First-principles data

single gas-phase pair of neutral Li and Lu atoms, putative electronic ground state by scalar-relativistic r²SCAN -> highest occupied molecular orbital (HOMO) energy at r = 0.9 Å -4.32 eV, highest occupied molecular orbital (HOMO) energy at r = 1 Å -4.30 eV, highest occupied molecular orbital (HOMO) energy at r = 1.1 Å -4.24 eV, highest occupied molecular orbital (HOMO) energy at r = 1.2 Å -4.20 eV, highest occupied molecular orbital (HOMO) energy at r = 1.3 Å -4.19 eV, highest occupied molecular orbital (HOMO) energy at r = 1.4 Å -4.19 eV
single gas-phase pair of neutral Li and Ga atoms, putative electronic ground state by scalar-relativistic r²SCAN -> highest occupied molecular orbital (HOMO) energy at r = 0.3 Å -6.66 eV, highest occupied molecular orbital (HOMO) energy at r = 0.35 Å -6.60 eV, highest occupied molecular orbital (HOMO) energy at r = 0.4 Å -6.55 eV, highest occupied molecular orbital (HOMO) energy at r = 0.45 Å -6.51 eV, highest occupied molecular orbital (HOMO) energy at r = 0.5 Å -6.30 eV, highest occupied molecular orbital (HOMO) energy at r = 0.6 Å -5.86 eV
an isolated pair of neutral Ar and Sc atoms, lowest electronic state found by scalar-relativistic r²SCAN -> highest occupied molecular orbital (HOMO) energy at r = 0.2 Å -5.71 eV, highest occupied molecular orbital (HOMO) energy at r = 0.25 Å -4.39 eV, highest occupied molecular orbital (HOMO) energy at r = 0.3 Å -3.49 eV, highest occupied molecular orbital (HOMO) energy at r = 0.35 Å -3.26 eV, highest occupied molecular orbital (HOMO) energy at r = 0.4 Å -3.20 eV, highest occupied molecular orbital (HOMO) energy at r = 0.45 Å -3.54 eV
single gas-phase pair of neutral In and Hf atoms, putative electronic ground state by scalar-relativistic r²SCAN -> highest occupied molecular orbital (HOMO) energy at r = 0.4 Å -4.63 eV, highest occupied molecular orbital (HOMO) energy at r = 0.45 Å -4.28 eV, highest occupied molecular orbital (HOMO) energy at r = 0.5 Å -3.70 eV, highest occupied molecular orbital (HOMO) energy at r = 0.6 Å -3.61 eV, highest occupied molecular orbital (HOMO) energy at r = 0.7 Å -4.00 eV, highest occupied molecular orbital (HOMO) energy at r = 0.8 Å -3.58 eV
single gas-phase pair of neutral Sr and Nb atoms, putative electronic ground state by scalar-relativistic r²SCAN -> highest occupied molecular orbital (HOMO) energy at r = 0.7 Å -4.96 eV, highest occupied molecular orbital (HOMO) energy at r = 0.8 Å -4.90 eV, highest occupied molecular orbital (HOMO) energy at r = 0.9 Å -4.94 eV, highest occupied molecular orbital (HOMO) energy at r = 1 Å -4.80 eV, highest occupied molecular orbital (HOMO) energy at r = 1.1 Å -4.55 eV, highest occupied molecular orbital (HOMO) energy at r = 1.2 Å -4.54 eV
single gas-phase pair of neutral Cd and Au atoms, putative electronic ground state by scalar-relativistic r²SCAN -> highest occupied molecular orbital (HOMO) energy at r = 0.9 Å -5.44 eV, highest occupied molecular orbital (HOMO) energy at r = 1 Å -6.35 eV, highest occupied molecular orbital (HOMO) energy at r = 1.1 Å -5.84 eV, highest occupied molecular orbital (HOMO) energy at r = 1.2 Å -4.95 eV, highest occupied molecular orbital (HOMO) energy at r = 1.3 Å -4.14 eV, highest occupied molecular orbital (HOMO) energy at r = 1.4 Å -3.61 eV
single gas-phase pair of neutral Si and V atoms, putative electronic ground state by scalar-relativistic r²SCAN -> highest occupied molecular orbital (HOMO) energy at r = 1 Å -3.57 eV, highest occupied molecular orbital (HOMO) energy at r = 1.1 Å -3.64 eV, highest occupied molecular orbital (HOMO) energy at r = 1.2 Å -3.20 eV, highest occupied molecular orbital (HOMO) energy at r = 1.3 Å -3.43 eV, highest occupied molecular orbital (HOMO) energy at r = 1.4 Å -3.94 eV, highest occupied molecular orbital (HOMO) energy at r = 1.5 Å -4.16 eV
single gas-phase pair of neutral Cl and Rh atoms, putative electronic ground state by scalar-relativistic r²SCAN -> highest occupied molecular orbital (HOMO) energy at r = 2 Å -5.34 eV